DFT results

We ran LDA on In2AlAs3 (I-4m2) and found that its volume per atom is 25.5 Å³ per atom.